Hf3 Ni1 Si3 in #12, $\mathrm{Zn_{Ni}}$ defect, 1 out of 6
functional: DFT-PBEsol
remark: doubtful: the average over energy may be far from the value at the Fermi level itself, and can even change the other way
near-Fermi-level density of states (DOS, window half-width ≈ 0.4 eV): 0.415 states/eV per atom

Cu3 O5 Sr2 in #65, $\mathrm{C_{O}}$ defect (site 1 of 3), x_C = 5%
functional: DFT-r2SCAN
near-Fermi-level density of states (DOS, window half-width ≈ 0.4 eV): 0.321 states/eV per atom

delta′-Ti$_2$N, vanadium substitutional on Ti, x_V = 12.5%
functional: DFT-HSE06
near-Fermi-level density of states (DOS, window half-width ≈ 0.4 eV): 0.348 states/eV per atom

Ge1 Nb2 Ni2 Si1 in #99, $\mathrm{Ta_{Nb}}$ defect (next to 4 Ge, 4 Nb, 4 Ni and 1 Si), 1 out of 8
functional: DFT-r2SCAN
near-Fermi-level density of states (DOS, window half-width ≈ 0.4 eV): 0.672 states/eV per atom

Au2 Co2 Mn2 N1 Ni2 in #69
functional: DFT-PBEsol
near-Fermi-level density of states (DOS, window half-width ≈ 0.4 eV): 0.818 states/eV per atom
electron spin polarization in an energy window around E$_F$: -22.50 %
largest atomic spin magnetic moment: 2.825 Bohr magnetons
alloy formation enthalpy from the I4/mmm parent compounds Mn$_2$Ni$_4$Au$_2$N and Mn$_2$Co$_4$Au$_2$N: 8.303 meV atom⁻¹

Fe4IrCoSi2 in P-4m2, Sn substituting for Si, 1 in 8
functional: mBEEF
near-Fermi-level density of states (DOS, window half-width ≈ 0.4 eV): 0.358 states/eV per atom
electron spin polarization in an energy window around E$_F$: 24.16 %
total spin moment per cell: 40.16 Bohr magnetons
largest atomic spin magnetic moment: 2.914 Bohr magnetons

C4 Hf2 Sc1 Ta1 in #10, neutral $\mathrm{Sc_{Ta}}$ defect, 32-site supercell
functional: DFT (LDA)
near-Fermi-level density of states (DOS, window half-width ≈ 0.4 eV): 0.225 states/eV per atom

LaRhSn5 in P4/mmm, Sb substituting for Sn (11-fold site), 1 in 20
functional: DFT-PBEsol
near-Fermi-level density of states (DOS, window half-width ≈ 0.4 eV): 0.475 states/eV per atom

Sc2ZrS3 in P63/mmc, neutral S interstitial, 36-atom cell
functional: OFR2
near-Fermi-level density of states (DOS, window half-width ≈ 0.4 eV): 0.495 states/eV per atom

Co2 Si4 Zr3 in #12, $\mathrm{Hf_{Zr}}$ defect (8-fold site), x_Hf = 11.1%
functional: DFT-HSE06
near-Fermi-level density of states (DOS, window half-width ≈ 0.4 eV): 0.406 states/eV per atom

Cu3 Ga1 Ge4 Y2 in #21, $\mathrm{Ag_{Cu}}$ defect (4-fold site), 1 out of 9
functional: HSE12
near-Fermi-level density of states (DOS, window half-width ≈ 0.4 eV): 0.136 states/eV per atom

NbW3S6Se2 in Imm2
functional: r2SCAN+D3(BJ)
remark: doubtful
near-Fermi-level density of states (DOS, window half-width ≈ 0.4 eV): 0.254 states/eV per atom

Zr3TaMn8 in Cm, Fe substituting for Mn (site 3 of 4), 1 in 24
functional: DFT-r2SCAN
remark: doubtful
near-Fermi-level density of states (DOS, window half-width ≈ 0.4 eV): 0.800 states/eV per atom
electron spin polarization in an energy window around E$_F$: -5.92 %
total spin moment per cell: 35.04 Bohr magnetons
largest atomic spin magnetic moment: 3.341 Bohr magnetons

Pd1 Rh4 Ti3 in #123
functional: OFR2
remark: doubtful: the average over energy may be far from the value at the Fermi level itself, and can even change the other way
near-Fermi-level density of states (DOS, window half-width ≈ 0.4 eV): 0.600 states/eV per atom

Cl1 I2 Zr1 in #38, $\mathrm{Br_{I}}$ defect (site 2 of 3), 1 out of 16
functional: rVV10
near-Fermi-level density of states (DOS, window half-width ≈ 0.4 eV): 0.620 states/eV per atom

Ru3CuAl6 in C2, Fe substituting for Cu, 1 in 4
functional: DFT-HSE06
near-Fermi-level density of states (DOS, window half-width ≈ 0.4 eV): 0.240 states/eV per atom